DFT results

## HfTiW2Si2 (Amm2)
HISS results
theoretical energy gap: 0.00 eV

## delafossite InAgO2 (R-3m), [1-100]–[11-20] shear strain: +3.38%
HSE12s results
theoretical energy gap: 1.81 eV
measured: unstrained InAgO2 (α, delafossite, R-3m): band gap = 1.9 eV

## MgZn3Hg2Te6 (C2), (001)-plane biaxial strain: +1.6%
HSE results
theoretical energy gap: 1.35 eV

## C4H4Br2 (P-1), on the lattice of C4H4I2
evGW0@r²SCAN results
theoretical energy gap: 6.01 eV